Calculated properties

BaSr2V2O8 (R-3m) by DFT-r2SCAN → computed band-gap energy 4.12 eV
FeIn31O48 (R-3) by DFT-r2SCAN → bulk modulus B 169 GPa